- B6 Mo2 W1 [R-3m, #166]: DFT-HSE06 Debye temperature ΘD from the average sound velocity 664.0 K
- Ba2 Cd2 Sr1 [P-3m1, #164]: DFT-r2SCAN phonon resistivity ρph perpendicular to c at T = 300 K 113.4 μΩ cm, e-ph resistivity at 300 K (I ∥ c) 61.04 μΩ cm, λ 0.588, electron MFP at 300 K 3.156 nm
- As1 O4 Sb1 [I4_1md, #109]: HISS calculated minimum vertical band gap 4.234 eV, reciprocal of the direction-averaged inverse hole effective mass 0.810 m₀
- Al1 Hf2 O1 [P6_3/mmc, #194]: DFT (LDA) density of states N(E) averaged over approximately EF ± 0.2 eV 0.538 states/eV per atom
- NaLi3Te2 [P-4m2]: DFT-PBEsol (remark: doubtful) average lattice thermal conductivity at 300 K 2.265 W/(m K), κph(300 K) perpendicular to the c axis 2.419 W/(m K), c-axis lattice thermal conductivity at 300 K 1.956 W/(m K), average lattice thermal conductivity of the isotopically pure crystal at 300 K 2.300 W/(m K)
- B4P3Sb [Amm2], +0.75% uniaxial strain along [100]: GFN1-xTB (tight binding) calculated energy gap 1.12 eV
- Mo1 Se3 Te1 W1 [Pm, #6]: rev-vdW-DF2 volume per atom 22.4 Å³/atom
- In1 O4 V1 [Pnc2, #30]: DFT-r2SCAN wavenumber of the lowest-lying optical phonon at the Brillouin zone centre (negative if imaginary) 122.1 cm⁻¹, average lattice thermal conductivity at 300 K 5.882 W/(m K), average lattice thermal conductivity of the isotopically pure crystal at 300 K 5.886 W/(m K)
- Al2 N1 P1 [Pmc2_1, #26], [010] axis strained uniaxially by -4.5%: DFT-r2SCAN lattice parameter a 3.521 Å, b 5.769 Å, lattice parameter c 5.667 Å, D_calc 2.855 g/cm^3, mean nearest-neighbour distance 2.014 Å, minimum distance from N to its nearest neighbors 1.898 Å
- Au1 Fe1 P2 Sr2 [P-6m2, #187]: DFT-PBEsol (remark: not the ground state) wavenumber of the lowest-lying optical phonon at the Brillouin zone centre (negative if imaginary) 70.47 cm⁻¹
- Al1 As2 In5 P4 [P3m1, #156], ε_biax = +0.8% in the (0001) plane: DFT-r2SCAN (remark: without LO-TO splitting) highest Γ-point phonon frequency 425 cm⁻¹
- Co4Rh [I4/m], -1% biaxial strain in the (001) plane: DFT-r2SCAN calculated energy gap 0.00 eV
- Cl6 Hg1 Na2 Sn1 [R3, #146]: DFT-r2SCAN formation energy per atom -1.39 eV per atom
- La1 O12 Ta2 Y4 [Cm, #8]: SevenNet-l3i5 (machine-learned potential) volume per atom 14.2 Å³/atom
- B8 AlAs, ε_biax = -2.4% in the (0001) plane: r2SCAN-L (remark: doubtful) strain energy Es 9.472 meV atom⁻¹
- Bi2Sb4O8Te [P-1]: DFT-PBEsol compression modulus 20 GPa
- Al5 In2 Sb7 [R3m, #160]: optB88-vdW reciprocal of the direction-averaged inverse hole effective mass 0.156 m₀
- K2HSI [P21/m]: DFT (LDA) volume per atom 27.7 Å³/atom
- B2 Ca1 Co2 N1 [I4/mmm, #139]: DFT-PBEsol net magnetization 0.09 Bohr magnetons per atom
- In6 O12 W1 [R-3, #148], ε_biax = -3% in the (0001) plane: DFT-PBEsol wavenumber of the lowest-lying optical phonon at the Brillouin zone centre (negative if imaginary) 92.54 cm⁻¹, mean electronic dielectric constant ε∞ 5.383, static refractive index n(0) averaged over directions 2.320, ne − no -0.077
- K2 Nb1 O6 Ru1 [P4/mmm, #123]: DFT-r2SCAN D_calc 4.979 g/cm^3, mean nearest-neighbour distance 2.126 Å, lattice parameter a 5.568 Å, lattice parameter c 3.960 Å, average distance from the Nb site to the atoms in its nearest-neighbour shell 1.980 Å
- Mn2 Pb3 Se2 Te3 [R3m, #160]: DFT-r2SCAN (remark: not the ground state) D_calc 7.380 g/cm^3, mean nearest-neighbour distance 3.000 Å, lattice parameter a 4.301 Å, lattice parameter c 53.61 Å, average Mn-site bond length (6 nearest neighbors) 2.935 Å
- C1 Ge1 Si2 [P6_3mc, #186], -2.25% biaxial strain in (0001), no Poisson relaxation: DFT-HSE06 calculated energy gap 0.00 eV
- Ge1 Hf2 [I4/mcm, #140], [110] axis strained uniaxially by +1%: optB88-vdW volume per atom 19.7 Å³/atom
- AcCuTeO6 [P312]: r2SCAN+rVV10 largest local magnetic moment (spin contribution) 1.035 μB
- Ag1 Al1 S2 [R-3m, #166], [1-100] axis strained uniaxially by -2.4%: DFT-r2SCAN (remark: without LO-TO splitting) highest Γ-point phonon frequency 470 cm⁻¹
- Cu2 O2 Sr1 [I4_1/amd, #141], [001] axis strained uniaxially by -2%: DFT-PBEsol (remark: without LO-TO splitting) highest Γ-point phonon frequency 627 cm⁻¹
- Al1 Cd1 N3 Si1 [P2_1, #4], ε_biax = -1.5% in the (100) plane: DFT-HSE06 longest Al–neighbour distance in the first coordination sphere 1.896 Å, strain perpendicular to the (100) plane 1.133 %
- Be1 Bi2 Cs4 [R-3m, #166]: PET-OMat-S (machine-learned potential) polycrystalline shear modulus in the Voigt-Reuss-Hill approximation 3.77 GPa, VRH-averaged elastic modulus E 9.85 GPa, C11 14.38 GPa, C12 6.01 GPa, C13 3.33 GPa, C33 22.52 GPa
- Ir3 Y2 Zn1 [R-3m, #166]: vdW-DF-cx density of states N(E) averaged over approximately EF ± 0.2 eV 0.662 states/eV per atom
- BaPdNiAl [R3m]: DFT (LDA) volume per atom 21.3 Å³/atom
- Cu1 Pt1 Sr1 [P-6m2, #187], in the SrPtZn lattice: vdW-DF-C09 density of states N(E) averaged over approximately EF ± 0.2 eV 0.352 states/eV per atom, mean carrier speed at the Fermi energy 7.155 10⁵ m/s